Computed values

crystal, space group, method, theoretical energy band gap [eV]
Ba2Cu2ThTe5, C2/m, HSE06 hybrid DFT, 0.73
InNOZn, Pca21, HSE06 hybrid DFT, 1.37
GaSiSe, R-3m, DD-RSH-CAM with spin-orbit coupling, 1.86
AgBrF5, P-1, HSE06 hybrid DFT, 2.43
La24MnO48Ti7, Cm, HSE06 hybrid DFT, 1.59
Ga2SbSe, I41/amd, r²SCAN+rVV10, 0.00
AcBiOTe2, P4/nmm, HSE06 hybrid DFT, 0.85
Ag16Al8Ga7S32Sb, I-4, r²SCANh, 1.93
V16Si7CO56, R-3, HSE06 hybrid DFT, 3.52
HfS4Sr2, Pbam, HSE06 hybrid DFT, 2.39
As4In2SnZn, I-42m, HSE06 hybrid DFT, 0.56
Ga20La12O47S, P1, HSE06 hybrid DFT, 3.96
Ag2Te3S, P21/c, HSE06 hybrid DFT, 0.92
BiGeO5Y, Pbca, HSE06 hybrid DFT, 4.85
Mo9O26, P2/c, HSE06 hybrid DFT, 0.08
RbAgO, I4/mmm, HSE06 hybrid DFT, 2.79